DFT results

Ge2Sn2STe3 (Pmmm) by PET-OMAD-S (machine-learned potential) => formation enthalpy -0.2 eV atom⁻¹